First-principles data

SrGeP2O8 (C2/m) (+1% uniaxial strain along [010]) was studied in GGA-PBEsol (remark: without LO-TO splitting), where its top zone-centre optical mode equals 1176 cm^-1.
LiTaIrAl (#216) (under 4 GPa pressure) was studied in r²SCAN (remark: without LO-TO splitting), where its top zone-centre optical mode equals 468 cm^-1.
NiSn (#198) was studied in BEEF-vdW (remark: without LO-TO splitting), where its top zone-centre optical mode equals 178 cm^-1.
Au2Bi2O2SSe (#99) (at the lattice parameters of Ag2Bi2O2SSe) was studied in r2SCAN+D3(BJ) (remark: without LO-TO splitting), where its top zone-centre optical mode equals 419 cm^-1.
hcp gold was studied in LDA (remark: without LO-TO splitting), where its top zone-centre optical mode equals 153 cm^-1.
FeB-type hafnium monosilicide was studied in PET-OMAD-S (machine-learned potential) (remark: without LO-TO splitting), where its top zone-centre optical mode equals 395 cm^-1.
Within GGA-PBEsol, Cu3Si2 (R-3m) (+1.12% shear strain between [0001] and [1-100]) (remark: without LO-TO splitting) is found to have a top zone-centre optical mode of 342 cm^-1.
Within HSE06, NbCoPb (#216) (remark: without LO-TO splitting) is found to have a top zone-centre optical mode of 245 cm^-1.